DFT results

rVV10 gives SnPt2S3Se3 (space group P3m1, trigonal) (remark: doubtful: the gap is so narrow that the bands may be inverted) an electron effective mass m* of 0.47 mₑ.